{"formula": "O3-NaCoO2", "sg": "R-3m", "xc": "PBEsol", "elastic constant C44 [GPa]": 77.30, "Poisson's ratio (Hill average)": 0.246, "longitudinal speed of sound in a polycrystal [km/s]": 7.407, "transverse speed of sound in a polycrystal [km/s]": 4.300, "elastic Debye temperature [K]": 675.8}
{"formula": "TiTaAg2", "sg": "P-6m2", "xc": "PBEsol", "elastic constant C44 [GPa]": 42.15, "Drude plasma energy (mean over directions) [eV]": 4.498, "Drude plasma energy (in the basal plane) [eV]": 4.678, "Drude plasma energy (along c) [eV]": 4.117, "resistivity times mean free path, ρλ (mean over directions) [10⁻¹⁶ Ω m²]": 11.65, "resistivity times mean free path, ρλ (in the basal plane) [10⁻¹⁶ Ω m²]": 10.55}
{"formula": "KSnBi", "sg": "P63mc", "xc": "PBEsol", "elastic constant C44 [GPa]": 12.60, "Poisson's ratio (Hill average)": 0.258, "longitudinal speed of sound in a polycrystal [km/s]": 2.653, "transverse speed of sound in a polycrystal [km/s]": 1.514, "elastic Debye temperature [K]": 149.3}
{"formula": "InGa2AlP4", "sg": "P-4m2", "xc": "PET-OMAD-S (machine-learned potential)", "elastic constant C44 [GPa]": 49.51, "Poisson's ratio (Hill average)": 0.283, "Vickers hardness (empirical estimate) [GPa]": 5.761, "longitudinal speed of sound in a polycrystal [km/s]": 5.672, "transverse speed of sound in a polycrystal [km/s]": 3.120, "elastic Debye temperature [K]": 372.6}